{"compound": "Cu2TlSe2", "space_group": "No. 139", "system": "biaxially strained by +2.4% in the (100) plane", "method": "PBEsol", "density of states within about 0.2 eV of the Fermi level [states/eV per atom]": 0.443, "energy relative to the unstrained cell [meV/atom]": 4.897, "mean in-plane stress, positive in tension [GPa]": 1.723}
{"compound": "NbW2Ta", "space_group": "No. 10", "system": "biaxially strained by -1.6% in the (001) plane", "method": "MS2", "density of states within about 0.2 eV of the Fermi level [states/eV per atom]": 0.677, "mean Fermi velocity [10⁵ m/s]": 5.885}
{"compound": "cubic perovskite CaMoO3", "method": "r2SCAN", "density of states within about 0.2 eV of the Fermi level [states/eV per atom]": 0.352, "shear modulus (Hill average) [GPa]": 71.29, "Young's modulus (Hill average) [GPa]": 191.8, "elastic constant C11 [GPa]": 389.4, "elastic constant C12 [GPa]": 115.2, "elastic constant C44 [GPa]": 44.54}
{"compound": "Ta2CN", "space_group": "P3m1", "method": "r²SCAN+D3(BJ)-ATM", "density of states within about 0.2 eV of the Fermi level [states/eV per atom]": 0.522, "mean Fermi velocity [10⁵ m/s]": 3.671}
{"compound": "ZrCrN2", "space_group": "P-3m1", "method": "r2SCAN", "remark": "not the ground state", "density of states within about 0.2 eV of the Fermi level [states/eV per atom]": 0.245, "spin polarisation near the Fermi level [%]": 21.53, "largest spin moment on one atom [μB]": 2.288}
{"compound": "PtCoPd", "space_group": "No. 107", "method": "LAK", "density of states within about 0.2 eV of the Fermi level [states/eV per atom]": 0.590, "mean Fermi velocity [10⁵ m/s]": 5.503, "spin polarisation near the Fermi level [%]": -52.42, "largest spin moment on one atom [μB]": 2.275}
{"compound": "K2MnCoF6", "space_group": "No. 123", "system": "uniaxial ε_[100] = +2.4%, ε_⊥ = 0", "method": "PBEsol", "remark": "not the ground state", "density of states within about 0.2 eV of the Fermi level [states/eV per atom]": 0.563, "spin polarisation near the Fermi level [%]": -72.89, "largest spin moment on one atom [μB]": 3.995, "energy relative to the unstrained cell [meV/atom]": 2.734, "uniaxial stress, positive in tension [GPa]": 2.515}
{"compound": "WVO4", "space_group": "No. 65", "system": "uniaxial strain ε = +2.4% along [100]", "method": "WC", "density of states within about 0.2 eV of the Fermi level [states/eV per atom]": 0.509, "spin polarisation near the Fermi level [%]": 20.22, "largest spin moment on one atom [μB]": 1.368, "energy relative to the unstrained cell [meV/atom]": 9.941, "uniaxial stress, positive in tension [GPa]": 12.40}
{"compound": "BiTaS4", "space_group": "P-6m2", "method": "LAK", "density of states within about 0.2 eV of the Fermi level [states/eV per atom]": 0.689}
{"compound": "Zr2TiPtSi4", "space_group": "No. 6", "system": "biaxially strained by +2% in the (100) plane", "method": "SCAN", "density of states within about 0.2 eV of the Fermi level [states/eV per atom]": 0.498}
{"compound": "titanium(III) nitride", "space_group": "No. 194", "method": "RPBE", "density of states within about 0.2 eV of the Fermi level [states/eV per atom]": 0.354}
{"compound": "rock-salt silver monofluoride", "space_group": "No. 225", "method": "PBE", "remark": "doubtful", "density of states within about 0.2 eV of the Fermi level [states/eV per atom]": 0.145}
{"compound": "NbSe2F", "space_group": "No. 123", "method": "r2SCAN", "density of states within about 0.2 eV of the Fermi level [states/eV per atom]": 0.373, "mean Fermi velocity [10⁵ m/s]": 5.698}
{"compound": "W3HfSi5", "space_group": "No. 8", "method": "PBEsol", "density of states within about 0.2 eV of the Fermi level [states/eV per atom]": 0.381}
{"compound": "alpha-elemental tantalum", "method": "r2SCAN", "density of states within about 0.2 eV of the Fermi level [states/eV per atom]": 1.267, "mean Fermi velocity [10⁵ m/s]": 6.117}
{"compound": "TiWCu6", "space_group": "No. 25", "method": "PBEsol", "density of states within about 0.2 eV of the Fermi level [states/eV per atom]": 0.396}
{"compound": "SbAgSn2Al2", "space_group": "P-6m2", "system": "at 3 GPa", "method": "LAK", "remark": "doubtful", "density of states within about 0.2 eV of the Fermi level [states/eV per atom]": 0.335}
{"compound": "YNi2Si2", "space_group": "No. 139", "system": "uniaxial strain ε = -2% along [001]", "method": "r2SCAN", "density of states within about 0.2 eV of the Fermi level [states/eV per atom]": 0.535}
{"compound": "SrZnRuO4", "space_group": "No. 107", "method": "optB86b-vdW", "density of states within about 0.2 eV of the Fermi level [states/eV per atom]": 0.471}
{"compound": "Rb4PCl", "space_group": "No. 187", "method": "LDA", "density of states within about 0.2 eV of the Fermi level [states/eV per atom]": 0.063}
{"compound": "VNbCP", "space_group": "P-6m2", "system": "-1.6% biaxial strain in the (10-10) plane", "method": "PBE", "density of states within about 0.2 eV of the Fermi level [states/eV per atom]": 0.382, "energy relative to the unstrained cell [meV/atom]": 8.755, "mean in-plane stress, positive in tension [GPa]": -7.297}
{"compound": "distrontium copper trioxide", "space_group": "No. 71", "system": "uniaxial strain ε = -0.75% along [010]", "method": "PBEsol", "density of states within about 0.2 eV of the Fermi level [states/eV per atom]": 0.118, "energy relative to the unstrained cell [meV/atom]": 0.425, "uniaxial stress, positive in tension [GPa]": -1.434}
{"compound": "Bi", "space_group": "P4/nmm", "method": "PBE", "remark": "doubtful", "density of states within about 0.2 eV of the Fermi level [states/eV per atom]": 0.653, "energy relative to the Pm-3m structure [meV/atom]": -16.54}
{"compound": "In2NAs", "space_group": "No. 160", "system": "+1% (11-20) biaxial strain, out-of-plane dimension fixed", "method": "PBE", "density of states within about 0.2 eV of the Fermi level [states/eV per atom]": 0.210, "energy relative to the unstrained cell [meV/atom]": 2.074, "mean in-plane stress, positive in tension [GPa]": 1.528}